The (11-20) surface plane of AgAl2PtTi2 (P-6m2) (4.4 Å thin film) was studied in MVS, where its E_vac − E_F equals 4.51 eV.
Mn substituting for Si in NiSi (Pmmn) (1 in 16) was studied in r²SCAN, where its mean density of states in a window of roughly ±0.4 eV centred on E_F equals 0.234 states/eV per atom, its spin polarization P close to the Fermi level equals -5.24 %, its total magnetic moment per cell equals 4.493 Bohr magnetons and its maximum site-projected spin moment equals 3.767 Bohr magnetons.
Within TASK, Cl_O in AlB2LuO6 (R-3) (1-in-24 replacement) is found to have a total magnetic moment per cell of 1 Bohr magnetons and a maximum site-projected spin moment of 0.374 Bohr magnetons.
Within HSE06, In substituting for Se in plumboselite (Pb3SeO5) (Cmc21) (1 in 4) is found to have a theoretical largest energy gap near the Fermi level of 1.480 eV, a theoretical electronic gap between occupied and empty levels of 1.276 eV, a total magnetic moment per cell of 1 Bohr magnetons and a maximum site-projected spin moment of 0.322 Bohr magnetons.
Within HSE06, CuAlTe2 (I-42d) is found to have a theoretical largest energy gap near the Fermi level of 2.186 eV and a theoretical electronic gap between occupied and empty levels of 2.186 eV. As measured, CuAlTe2 (I-42d) has a band gap of 2.06 eV (chalcopyrite, 300 K).
Within LDA, V_Ga^{×} (site 1 of 2) in ordered In0.5Ga0.5N (Pc) (32 atoms per supercell) is found to have a total magnetic moment per cell of 2.984 Bohr magnetons and a maximum site-projected spin moment of 0.249 Bohr magnetons.
Within r²SCAN, Te_i^{×} in Cd3Se2Te2Zn (Pmm2) (32-atom supercell, elemental reference states) is found to have a formation energy E_f of 1.72 eV.
The (110) surface plane of Ir5MoV4 (P4/mmm) (5.8 Å thin film) was studied in HSE06, where its mean density of states in a window of roughly ±0.2 eV centred on E_F equals 0.794 states/eV per atom.
Within HSE06+D3(BJ), a sheet of 1T-TaTe2 (P-3m1) (1 layer) is found to have a mean density of states in a window of roughly ±0.2 eV centred on E_F of 0.605 states/eV per atom.
The (100) surface of LaPdAgSn2 (P4/nmm) (9.1 Å film) was studied in HISS, where its mean density of states in a window of roughly ±0.2 eV centred on E_F equals 0.533 states/eV per atom.
The (10-10) surface plane of LiRhSe2 (P-3m1) (13.0 Å thin film) was studied in HSE06, where its valence band maximum below the vacuum level equals 5.92 eV.
Within mBEEF, Ti_Nb (6-fold site) in B2Nb3 (P4/mbm) (1-in-18 replacement) (remark: doubtful: it includes the strain energy of another functional's geometry) is found to have a substitution energy E_sub of 0.14 eV.
Ni4CuAl5 (P4/mmm) was studied in r²SCAN, where its E_form equals -0.60 eV/atom.
Al2AsGa2Sb3 (Cm) was studied in HSE06, where its theoretical electronic gap between occupied and empty levels equals 0.184 eV.
Within vdW-DF3-opt1, the (110) surface plane of AuPt3 (P4/mmm) (3.9 Å thin film) is found to have a mean density of states in a window of roughly ±0.2 eV centred on E_F of 1.891 states/eV per atom.
Within DD-r2SCANH, K3Cd3OCl8 (P1) (close pair) is found to have a theoretical electronic gap between occupied and empty levels of 3.797 eV, a total magnetic moment per cell of 2 Bohr magnetons and a maximum site-projected spin moment of 1.016 Bohr magnetons.
Within PBEsol, the (10-10) surface plane of SiTi2 (P63/mmc) (15.2 Å thin film) is found to have an E_vac − E_F of 4.22 eV.
The (11-20) surface of AuAg4In (P3m1) (7.4 Å film) was studied in HSEsol (remark: doubtful: it includes the strain energy of another functional's geometry), where its specific surface energy equals 0.86 J/m^2.
Within PBEsol, Li_In in InPd3 (Pm-3m) (1-in-8 replacement) is found to have a substitution energy E_sub of 1.10 eV.
The (100) surface plane of BaIrZr (P4/nmm) (14.0 Å thin film) was studied in HSE06, where its mean density of states in a window of roughly ±0.2 eV centred on E_F equals 0.808 states/eV per atom.
Within MACE-MPA-0+D3(BJ) (machine-learned potential), ordered HfS0.5Se1.5 (P21/m) is found to have a B_0 of 35 GPa.
Within r2SCAN+rVV10, Hg_Au (8-fold site) in AlAu3Y2Zn4 (C222) (1-in-9 replacement) is found to have a mean density of states in a window of roughly ±0.4 eV centred on E_F of 0.430 states/eV per atom.
Within PBEsol, the (100) surface plane of LuPd2Si (Pnma) (7.1 Å thin film) is found to have a specific surface energy of 1.96 J/m^2.
A neutral Te vacancy (next to 1 Pt and 2 Sn) in Sn3PtS6Te2 (Cm) (24-atom cell, from the pure elements) was studied in r²SCAN, where its formation energy E_f equals 0.98 eV.
B2DyRu3 (P6/mmm) was studied in r²SCAN, where its mean density of states in a window of roughly ±0.4 eV centred on E_F equals 0.755 states/eV per atom, its spin polarization P close to the Fermi level equals -6.46 % and its maximum site-projected spin moment equals 4.992 Bohr magnetons.
The (100) surface of Co3Ni (I4/mmm) (7.0 Å film) was studied in r²SCAN, where its specific surface energy equals 2.57 J/m^2.
Within r²SCAN, a substitutional vanadium dopant in In (I4/mmm) (1-in-32 replacement) is found to have a ⟨d⟩ from the doped site to its 12 NNs of 3.207 Å and a volumetric strain based on volume per atom of -2.110 %.
Within r²SCAN, CoH6K2O8P2 (C2/m) is found to have a unit-cell parameter a of 12.58 Å, a b-axis lattice constant of 5.304 Å and a unit-cell parameter c of 7.320 Å.
Within vdW-DF2, Cl_O (site 4 of 4) in Cu2O10P2U (C2/m) (1-in-20 replacement) (remark: doubtful) is found to have a total magnetic moment per cell of 0.046 Bohr magnetons and a maximum site-projected spin moment of 0.542 Bohr magnetons.
Within PET-MAD-S 1.6 (machine-learned potential), V_Ca^{×} in CaGa2Ru (R-3m) (32-atom supercell, elemental reference states) is found to have a formation energy E_f of 3.01 eV.
Within PBEsol, the (110) surface plane of FeGaMnMo (F-43m) (4.1 Å thin film) is found to have a mean NN distance of 2.417 Å, a z_max − z_min of the slab's atomic positions of 2.635 Å and a shortest interatomic distance of 2.378 Å.
Within r²SCAN, Au2NiPd3Ta2 (C222) is found to have a B_0 of 222 GPa.